According to LDA, a (010) slab of Fe$_2$SbAsS$_2$ in Pc (slab thickness = 17.4 Å) (remark: doubtful: it includes the strain energy of another functional's geometry) has a surface energy γ of 1.4 J m⁻².

At the r2SCAN level, Sn at the Ga position in ordered LiGa$_{0.5}$Al$_{0.5}$O$_2$ in C222$_1$ (1 in every 4 substituted) shows a net spin magnetisation per cell of 0.999 Bohr magnetons and a highest spin magnetic moment among all atomic sites of 0.222 Bohr magnetons.

At the optB88-vdW level, tetragonal InAgSe$_2$ (remark: doubtful: the k-points may have missed a band edge, or a crossing of bands) shows a calculated ε(lowest unoccupied) − ε(highest occupied) of 0.096 eV.

At the PET-OMat-S (machine-learned potential) level, a (10-10) slab of Ag$_3$In intermetallic in P-3m1 (slab thickness = 7.8 Å) shows a surface energy γ of 0.4 J m⁻².

At the PET-MAD-S 1.6 (machine-learned potential) level, titanium molybdenum nitride (Ti$_4$MoN$_5$) in C2/m shows a lowest zone-center optical phonon frequency (negative if imaginary) of -109.7 cm-1.

At the PBE+D3(BJ) level, a two-dimensional (2D) nanosheet of InOBr in Pmmn (2 monolayers) shows an electron band mass of 0.30 m_e.

According to r2SCAN, zirconium scandium gallium telluride (Zr$_4$Sc$_2$GaTe$_2$) in Amm2 has an average DOS within approximately ±0.4 eV of the Fermi level of 0.451 states/eV per atom and an excess enthalpy over a mechanical mixture of P-62m Sc$_6$GaTe$_2$ and P-62m Zr$_6$GaTe$_2$ of -18.07 meV atom⁻¹.

According to PBE, PbSnPBr in P2/m has a V/N of 29 Å^3/atom.